Computed values

formula	method	remark	energy change on forming the dimer from two monomers, per dimer [eV]
gaseous InFCl2	r2SCAN+rVV10	-	-2.14
gaseous AlBr3	ωB97M-V//r2SCAN+rVV10	only r2SCAN+rVV10 has a lab check's verdict	-1.25